According to DFT-r2SCAN, hafnium copper silicide (Hf₃CuSi₃) (C2/m) has a free-carrier plasma energy without interband screening of 3.10 eV, an unscreened plasma energy (minimum over polarisation directions) of 2.81 eV, a lowest plasmon frequency of 18.73 eV, a fraction of incident sunlight absorbed by an opaque specimen of 47 %, a luminous transmittance of a 10 nm thick film of 24 % and a width of the energy range where the principal components of Re ε differ in sign of 0.00 eV.